Simulation summary

compound, symmetry, system, experiment, theory, calculated bandgap energy [eV]
NbTaLi2O6, R-3, "(0001) biaxial strain, ε = +3.6%", -, PBE, 2.65
SnPb5S4Se2, C2/m, uniaxial strain ∥ [010]: +1.5%, -, PBE, 0.20
TiMo2Co2Si3, Cmcm, at 2 GPa, -, PBE, 0.00
PtZrSi, Pnma, shear strain of +3.6% between the [001] and [010] directions, -, HSE06, 0.00
Sn2MgO4, Imma, -, -, r2SCAN, 1.00
ordered Hf0.25Zr0.75O2, Amm2, "(001) biaxial strain, ε = -0.75%", -, HSE06@PBE, 6.21
Bi4NiPdCs4, C2/m, -, -, HSE06, 0.89
LiZn, Pm-3m, -, -, WC+SOC, 0.00
ordered Sn0.5Ge0.5O2, Cmmm, shear strain of +2.25% between the [100] and [001] directions, -, GW (G0W0 from PBE), 2.66
TaV2CN2, Amm2, -2.4% biaxial strain in the (001) plane, -, PBE, 0.00
hexagonal CrSi2, -, uniaxial strain ∥ [0001]: -2.4%, "unstrained CrSi2 (C40 hexagonal, P6222): band gap = 0.35 eV (indirect)", GW (G0W0 from PBE), 0.47
GeZr3O8, C222, -, -, PBE, 3.62